DFT results

A freestanding sheet of titanium disulfide (TiS2) was studied in LDA (remark: without LO-TO splitting), where its top zone-centre optical mode equals 394 cm^-1.
NbS4Zr [P2/m, No. 10] was studied in GFN1-xTB (tight binding) (remark: doubtful: it relaxed to a cell whose proportions differ from the given one's by over 8%; without LO-TO splitting), where its top zone-centre optical mode equals 298 cm^-1.